compound	symmetry	case	functional	remark	result
CuAu-I ordered In₀.₅Ga₀.₅As	P4̄m2, no. 115	point defect Cu_Ga, (001) layers occupied alternately by In and Ga (in practice a mostly random solid solution), charge q = -2	r2SCAN	such values missed their lab check; one k-point can split like atoms by about 0.3 eV	initial-state contribution to the As 3d XPS binding-energy shift from the pristine crystal, averaged over 4 atoms 2.4 Å from the defect centre -0.80 eV
AlAs	-	point defect Hᵢ, charge state +1	r2SCAN	such values missed their lab check	As 3d E_B(defective) − E_B(pristine) in the initial-state picture for an atom 1.5 Å from the defect centre 1.20 eV; initial-state contribution to the As 3d XPS binding-energy shift from the pristine crystal, averaged over 3 atoms 3.2 Å from the defect centre 0.48 eV; initial-state contribution to the As 3d XPS binding-energy shift from the pristine crystal, averaged over 6 atoms 4.2 Å from the defect centre 0.32 eV
GaAs	-	point defect Oᵢ, charge state 0	r2SCAN	such values missed their lab check; one k-point can split like atoms by about 0.3 eV	As 3d E_B(defective) − E_B(pristine) in the initial-state picture for an atom 1.8 Å from the defect centre 0.48 eV; As 3d E_B(defective) − E_B(pristine) in the initial-state picture for an atom 2.9 Å from the defect centre -0.17 eV; initial-state As 3d core-level binding-energy shift relative to the perfect crystal (single atom 3.5 Å from the defect center, lower value of the 2 inequivalent sites at that distance) -0.06 eV; initial-state chemical shift of the arsenic 3d binding energy, referenced to the perfect lattice, for the atom with the higher value of 2 distinct kinds lying 3.5 Å from the centre of the defect 0.02 eV; initial-state contribution to the As 3d XPS binding-energy shift from the pristine crystal, averaged over 2 atoms 3.6 Å from the defect centre 0.00 eV; As 3d E_B(defective) − E_B(pristine) in the initial-state picture for an atom 4.1 Å from the defect centre 0.04 eV
cubic BAs	F4̄3m, no. 216	point defect Si_As, charge state -1	r2SCAN	such values missed their lab check	initial-state contribution to the As 3d XPS binding-energy shift from the pristine crystal, averaged over 12 atoms 3.4 Å from the defect centre -0.45 eV